Relaxed structures from a DFT study of the reaction MoF5* + H* → MoF4* + HF* on Si-terminated Mo3Si(110) precovered with 14.8 H per nm²

They can include metastable forms and reference structures, such as a clean host or a free molecule. Learned potentials proposed many of the starting structures, and made any amorphous part.

A slab (H20Mo48Si24), relaxed in rev-vdW-DF2 with the first 32 atoms held:
92
Lattice="11.9807 0 0 -3.9936 11.2955 0 0 0 22.5" pbc="T T F"
Si 5.99 0 6
Si 9.984 1.412 6
Si 1.997 2.824 6
Si 5.99 4.236 6
Si -1.997 5.648 6
Si 1.997 7.06 6
Si 5.99 8.472 6
Si -1.997 9.884 6
Mo 0.499 0.706 6.865
Mo 3.494 0.706 6.865
Mo -0.499 3.53 6.865
Mo 8.486 3.53 6.865
Mo 4.493 6.354 6.865
Mo 7.488 6.354 6.865
Mo 0.499 9.178 6.865
Mo 3.494 9.178 6.865
Mo 7.987 0.706 7.729
Mo 5.99 2.118 7.729
Mo 3.994 3.53 7.729
Mo 1.997 4.942 7.729
Mo 0 6.354 7.729
Mo -1.997 7.766 7.729
Mo 7.987 9.178 7.729
Mo 5.99 10.589 7.729
Mo 1.498 2.118 8.594
Mo 10.483 2.118 8.594
Mo 6.489 4.942 8.594
Mo 9.485 4.942 8.594
Mo 2.496 7.766 8.594
Mo 5.491 7.766 8.594
Mo -1.498 10.589 8.594
Mo 1.498 10.589 8.594
Si 4.019 1.434 9.429
Si 7.998 2.824 9.434
Si 4.008 5.656 9.422
Si 7.989 7.066 9.435
Si -0.001 8.468 9.434
Si 3.994 9.896 9.394
Si 7.971 11.293 9.42
Si -0.003 4.217 9.471
Mo 6.526 0.77 10.291
Mo 2.554 3.6 10.321
Mo 1.477 6.248 10.325
Mo -1.457 6.431 10.321
Mo -2.572 9.145 10.323
Mo 6.531 9.239 10.341
Mo 9.455 0.652 10.371
Mo 5.453 3.475 10.352
Mo 2.04 0.697 11.044
Mo 7.987 4.934 11.107
Mo 5.998 6.385 11.134
Mo 4 7.804 11.086
Mo 1.986 9.199 11.146
Mo 0 10.6 11.14
Mo 0.028 2.063 11.168
Mo 9.98 3.497 11.169
Mo 7.503 2.251 12.118
Mo -0.387 7.912 12.059
Mo 4.369 10.512 12.12
Mo 4.421 2.001 12.159
Mo 0.418 4.757 12.186
Mo 3.591 5.115 12.172
Mo 8.438 7.622 12.216
Mo 7.626 10.687 12.216
H 8.59 3.814 12.547
H 7.276 6.112 12.535
H 4.721 6.657 12.521
H 3.398 8.868 12.536
H -0.728 3.206 12.552
Si 5.993 0.064 12.687
Si 2.097 2.904 12.676
Si -1.796 5.776 12.714
Si 1.822 6.956 12.701
Si -1.971 9.778 12.693
H -0.121 1.089 12.827
Si 5.885 4.244 12.851
Si 6.182 8.648 12.878
Si 9.656 1.249 13.004
H 5.939 2.421 13.315
H 2.97 6.127 13.608
H 9.049 6.626 13.647
H -3.137 10.574 13.611
H 3.202 2.253 13.71
H 1.145 3.846 13.732
H 8.003 2.067 13.781
H 3.755 4.625 13.81
H 7.093 10.363 13.826
H 4.754 11.028 13.767
H 8.168 7.998 13.875
H 6.332 4.621 14.229
H 5.651 8.284 14.228
H 10.199 1.654 14.329
